First-principles data

Task: estimate the r²SCAN result for Sn2AlTi4N2 (space group P-6m2).
Answer: density 5.94 g/cm³, energy above competing phases 80 meV/atom, cohesive energy 5.29 eV/atom and states at Fermi level 0.49 per eV per atom

Task: estimate the r2SCAN+rVV10 result for the (-311) surface of Tl4SiCS6 (space group P-1).
Answer: surface energy 0.25 J/m²

Q: What does r²SCAN give for AlBiBa2O6 (space group P21/m)?
A: The formation energy is -2.37 eV per atom.

Q: What does r2SCAN+D4 give for LiB2C2 (space group R-3m)?
A: The bulk modulus is 114 GPa.

Task: estimate the r²SCAN result for Ni13La4Br (space group R-3m).
Answer: mean surface energy of the equilibrium shape 0.54 J/m², share of the equilibrium shape on its main form of face 72 %, flatness of the equilibrium shape 5, elongation of the equilibrium shape 1, sphericity of the equilibrium shape 0.62 and formation energy of a 5 nm particle -0.242 eV per atom

Task: estimate the r2SCAN+rVV10 result for ordered In0.5Ga0.5S (space group Pmn21).
Answer: net magnetic moment 0.00 μB per atom

Q: What does HSE give for HfPb2O6 (space group P42/mnm)?
A: The calculated band gap is 2.10 eV.

Q: What does r²SCAN give for a hydrogen interstitial in Al3Nb12C8 (space group P63/mcm)?
A: The binding energy of one added H atom is 0.14 eV, the volume that one added H atom takes up is -0.1 Å³ and the change of the cell's net moment with one H atom added is 0.00 μB.

Q: What does r²SCAN give for the (110) surface of Be3ZnGa4As4Te4 (space group P2221)?
A: The surface energy is 0.50 J/m².

Task: estimate the r2SCAN+rVV10 result for AlGaIr2Ba (space group P4/nmm).
Answer: shear modulus 23 GPa and Young's modulus 53 GPa

Q: What does r²SCAN give for BiGa8As7 (space group F-43m)?
A: The shear modulus is 43 GPa and the Young's modulus is 107 GPa.

Q: What does r²SCAN give for YCaSi2Te6 (space group R3)?
A: The formation energy is -0.79 eV per atom.

Q: What does r²SCAN give for BeCaBCN (space group P4/mbm)?
A: The volume is 10.5 Å³ per atom.

Q: What does r2SCAN+rVV10 give for W13AgTe4Se22 (space group R3)?
A: The net magnetic moment is 0.00 μB per atom.

Q: What does r2SCANh give for Al7GaLa7PbO24 (space group P1)?
A: The formation energy is -3.36 eV per atom.

Q: What does r²SCAN give for Pt5Pd (space group C2/m)?
A: The bulk modulus is 248 GPa.

Task: estimate the r²SCAN result for Ti5RbO8 (space group Cm).
Answer: density 4.27 g/cm³, energy above competing phases 58 meV/atom, cohesive energy 6.33 eV/atom and states at Fermi level 0.25 per eV per atom

Task: estimate the the study of doping limits (r2SCAN+rVV10, against HSE06's band edges) result for BaLiP (space group P63/mmc).
Answer: p-type doping limit above the valence-band top -0.27 eV and n-type doping limit below the conduction-band bottom -0.26 eV

Task: estimate the HSE result for In4Se5S (space group Imm2).
Answer: calculated least direct gap 0.76 eV

Task: estimate the r²SCAN result for MgBa2B6O12(01-15) surface (space group R-3).
Answer: semilocal ionisation energy 6.83 eV and semilocal electron affinity 0.73 eV

Task: estimate the r²SCAN result for Nb3Ba4O12 (space group P63mc) (remark: with most of the surface rearranged).
Answer: elongation of the equilibrium shape 1, flatness of the equilibrium shape 1.04, share of the equilibrium shape on its main form of face 64 %, mean surface energy of the equilibrium shape 0.52 J/m² and formation energy of a 5 nm particle -2.971 eV per atom

Q: What does r²SCAN give for MgGeV2O8(10-1) surface (space group C2/m)?
A: The surface energy is 0.65 J/m².

Q: What does r2SCAN+rVV10 give for Sr3P2H4 (space group Pna21)?
A: The volume is 19.4 Å³ per atom.

Task: estimate the the study of adsorption in HSE06 (starting from r2SCAN's structures) result for the (101) surface of CuZn2AlS4 (space group I-42m) (slab: large).
Answer: adsorption energy of CO by HSE06 -0.63 eV

Q: What does r2SCAN+rVV10 give for Sn2CuAs3 (space group I-4m2)?
A: The shear modulus is 27 GPa and the Young's modulus is 70 GPa.

Q: What does HSE give for smithsonite (ZnCO3) (space group R-3c)?
A: The calculated band gap is 5.83 eV.

Task: estimate the r²SCAN result for Si2ON2 (space group Cmc21).
Answer: hole self-trapping energy 0.26 eV and depth of the self-trapped hole's level 1.15 eV

Q: What does HSE give for SnAlAgSe4 (space group I-4)?
A: The formation energy is -0.61 eV per atom.

Q: What does r2SCAN+rVV10 give for Y4O9(001) surface (space group P2/m)?
A: The ionization potential is 6.58 eV.

Task: estimate the r²SCAN result for AlBe2Rh (space group Fm-3m).
Answer: density 5.65 g/cm³, energy above competing phases 299 meV/atom, cohesive energy 4.58 eV/atom and states at Fermi level 0.32 per eV per atom

Task: estimate the the study of adsorption in HSE06+D4 (starting from r2SCAN's structures) result for TaTi4N5(105) surface (space group Immm).
Answer: adsorption energy of Cl by HSE06+D4 -2.28 eV, adsorption energy of OH by HSE06+D4 -1.46 eV and adsorption energy of Cl less that of OH by HSE06+D4 -0.82 eV

Task: estimate the r²SCAN result for C15 ZrZn2 (space group Fd-3m).
Answer: density 7.42 g/cm³, energy above competing phases -52 meV/atom, cohesive energy 3.25 eV/atom and states at Fermi level 0.44 per eV per atom
Experimentally, it has a density of 7.16 g/cm³ (cubic).